Computed values

[r2SCAN+rVV10] amorphous SiO2 with 4.1 F per nm², surface O atom (bonded to 2 Si, and to Hf of the adsorbate; 0.5 Å below the adsorbate-free surface's top heavy atom) beside intact adsorbed HfCp(NMe2)3, coverage 0.69 per nm² (remark: one small patch, and a learned potential made the glass; the surface is metastable, as it has a lower form): min. O-Si bond distance = 1.61 Å, max. O-Si bond distance = 1.81 Å, surface–adsorbate O–Hf bond length = 2.27 Å
[PBEsol ΔSCF on r2SCAN+rVV10 geometries] OH-terminated amorphous HfO2 (6.7 OH nm⁻²), C atom (in a molecule with no bond to the surface; bonded to 3 H and S) of intact adsorbed MeSO3H, adsorbate coverage of 0.84 per nm² (remark: its lab check passed, but had no case like this; one small patch, and a learned potential made the glass; at best metastable, as a reacted form is lower): C 1s binding energy (referenced to the vacuum level of the adsorbate-free surface, calibrated to one measured line) = 290.21 eV